1. clean tungsten (110) surface, reaction [C3H7O]* + HfCp(NMe2)3 → NMe2* + [C3H7O]Hf(C5H5)(NMe2)2 (HfCp(NMe2)3 = (cyclopentadienyl)tris(dimethylamido)hafnium) at a full inhibitor layer of isopropanol (bound by iPrOH → C3H7O* + ½ H2; 4.0 per nm²), less one molecule per cell,, 1.48 nm² supercell: optB88-vdW//r²SCAN+rVV10 (remark: not checked against measurements; the top may be a constrained point on the way into the layer) energy of the transition state with respect to the separated reactants 0.21 eV
2. a-SiO2 slab with 4.1 surface OH per nm², reaction O-H* + MoCl5 → O-MoCl4* + HCl at a full inhibitor layer of HCOOH (bound by HCOOH + OH* → CHO2* + H2O; 4.1 per nm²), less one molecule per cell,, 1.45 nm² supercell: rev-vdW-DF2//r²SCAN+rVV10 (remark: not checked against measurements; one patch of a glass that a learned potential made; the slab has a lower form) energy of the transition state with respect to the separated reactants 0.91 eV, transition-state energy relative to the adsorbed state 1.71 eV, inhibitor-induced shift in transition-state energy (inhibited minus uninhibited surface, each at its best site) 1.22 eV, reaction energy from the separated reactants to the adsorbed products -0.09 eV, ΔE, separated reactants → separated products 0.30 eV
3. clean ruthenium (0001) surface, reaction Ru(PhEt)(Et-chd) → Ru(PhEt)* + Et-chd* (Ru(PhEt)(Et-chd) = (1-ethyl-1,4-cyclohexadiene)(ethylbenzene)ruthenium) at a full inhibitor layer of butanethiol (bound by BuSH → C4H9S* + ½ H2; 5.7 per nm²), 1.57 nm² supercell: r²SCAN+rVV10 (remark: not checked against measurements; a surface atom is drawn up, over an unknown barrier; from a constrained structure, not a true saddle; its electronic state is in doubt) energy of the transition state with respect to the separated reactants 7.39 eV, transition-state energy relative to the adsorbed state 7.96 eV, inhibitor-induced shift in transition-state energy (inhibited minus uninhibited surface, each at its best site) 9.49 eV
4. vitreous ZrO2, reaction Zr-O + H2O → Zr-OH + H-O of one molecule with one Zr-O bond, single site chosen for a low-energy product: bond length 1.96 Å, Zr under attack with 6 O neighbors, departing O with 2 Zr neighbors and a bond angle of 146°: PBE0-D3(BJ) on r²SCAN+rVV10 geometries (remark: barely checked against measurements; a learned potential made the glass; other bonds change too; probably about 0.2 eV too low, to judge by coupled cluster on molecules; the search is unsure in glasses with a metal; the attacked bond doesn't fully break) energy of the transition state with respect to the separated reactants (free molecule and glass) -0.11 eV, barrier to reaction from the molecule's energetically most favourable state beside the bond 0.56 eV
5. a-HfO2 slab with 6.7 surface OH per nm², reaction O-H* + HfCp(NMe2)3 → O-Hf(C5H5)(NMe2)2* + HNMe2 (HfCp(NMe2)3 = (cyclopentadienyl)tris(dimethylamido)hafnium) at a full inhibitor layer of butanoic acid (bound by nPrCOOH + OH* → C4H7O2* + H2O; 5.0 per nm²), less one molecule per cell,, 1.19 nm² supercell: HSE06-D3(BJ)//r²SCAN+rVV10 (remark: not checked against measurements; a surface atom is drawn up, over an unknown barrier; an unconfirmed saddle; one patch of a glass that a learned potential made) energy of the transition state with respect to the separated reactants 1.01 eV, transition-state energy relative to the adsorbed state 1.98 eV, inhibitor-induced shift in transition-state energy (inhibited minus uninhibited surface, each at its best site) 2.76 eV
6. amorphous Si3N4 film surface with NH2 and NH site densities of 4.3 and 4.3 nm⁻², respectively, reaction N-H* + Hf(NO3)4 → N-Hf(NO3)3* + HNO3 at a full inhibitor layer of acetic acid (bound by AcOH + NH2* → C2H3O2* + NH3; 4.3 per nm²), 1.16 nm² supercell: ωB97M-V//r²SCAN+rVV10 (remark: not checked against measurements; from a constrained structure, not a true saddle; its edge-sharing tetrahedra may be unusually reactive; one patch of a glass that a learned potential made; the slab has a lower form) energy of the transition state with respect to the separated reactants 0.24 eV, transition-state energy relative to the adsorbed state 1.62 eV, inhibitor-induced shift in transition-state energy (inhibited minus uninhibited surface, each at its best site) 1.03 eV
7. bare Mo(110), reaction GaCl3 → GaCl2* + Cl* at a full inhibitor layer of aniline (bound by aniline → C6H6N* + ½ H2; 2.6 per nm²), 1.54 nm² cell: optB88-vdW//r²SCAN+rVV10 (remark: not checked against measurements; from a constrained structure, not a true saddle; the inhibitors move aside, over an unknown barrier) energy of the transition state with respect to the separated reactants -1.05 eV, transition-state energy relative to the adsorbed state 0.42 eV
8. bare TiN(100), reaction RuO4 → RuO3* + O* at a full inhibitor layer of butylphosphonic acid (bound by BuPO3H2 → PC4H10O3* + ½ H2; 5.6 per nm²), less one molecule per cell,, 1.78 nm² cell: r²SCAN+rVV10 (remark: not checked against measurements; a surface atom is drawn up, over an unknown barrier; from a constrained structure, not a true saddle; its electronic state is in doubt) energy of the transition state with respect to the separated reactants -3.27 eV, inhibitor-induced shift in transition-state energy (inhibited minus uninhibited surface, each at its best site) 3.72 eV
9. a-Ta2O5 slab with 4.7 surface OH per nm², reaction [C4H9S]* + Ru(EtCp)2 → EtCp* + [C4H9S]Ru(EtCp) (Ru(EtCp)2 = bis(ethylcyclopentadienyl)ruthenium) at a full inhibitor layer of butanethiol (bound by BuSH + OH* → C4H9S* + H2O; 3.1 per nm²), less one molecule per cell,, 1.27 nm² supercell: r²SCAN+rVV10 (remark: not checked against measurements; from a constrained structure, not a true saddle; one patch of a glass that a learned potential made; the products lie above the transition state; the slab has a lower form) energy of the transition state with respect to the separated reactants 1.01 eV
10. a-Al2O3 slab with 7.2 surface OH per nm², reaction [C5H7O2]* + Ru(EtCp)2 → EtCp* + [C5H7O2]Ru(EtCp)* (Ru(EtCp)2 = bis(ethylcyclopentadienyl)ruthenium) at a full inhibitor layer of acetylacetone (enol) (bound by Hacac + OH* → C5H7O2* + H2O; 3.6 per nm²), 1.11 nm² supercell: r²SCAN+rVV10 (remark: not checked against measurements; a surface atom is drawn up, over an unknown barrier; from a constrained structure, not a true saddle; one patch of a glass that a learned potential made; the slab has a lower form) energy of the transition state with respect to the separated reactants 3.63 eV
11. hydrogenated amorphous silicon carbonitride (a-SiCN:H, 21 at.% H, Si46N32C26H28 cell), reaction Si-H + NH3 → Si-NH2 + H2 of one molecule with one Si-H bond, one typical bond, r(Si–H) = 1.48 Å, CN(attacked Si) = 1 H + 1 N + 2 C, CN(leaving H) = 1 Si: r²SCAN on r²SCAN+rVV10 geometries (remark: barely checked against measurements; the glass is a bond-switching model; this glass's gap and easiest reactions may be those of defects; probably about 0.2 eV too low, to judge by coupled cluster on molecules) energy of the transition state with respect to the separated reactants (free molecule and glass) 2.20 eV, barrier to reaction from the molecule's energetically most favourable state beside the bond 2.34 eV
12. clean copper (110) surface, reaction Hf(NMe2)4 → Hf(NMe2)3* + NMe2* (Hf(NMe2)4 = tetrakis(dimethylamido)hafnium) at a full inhibitor layer of butanethiol (bound by BuSH → C4H9S* + ½ H2; 5.6 per nm²), less one molecule per cell,, 1.08 nm² supercell: rev-vdW-DF2//r²SCAN+rVV10 (remark: not checked against measurements; a surface atom is drawn up, over an unknown barrier; from a constrained structure, not a true saddle; the inhibitors move aside, over an unknown barrier) energy of the transition state with respect to the separated reactants 3.00 eV, transition-state energy relative to the adsorbed state 3.66 eV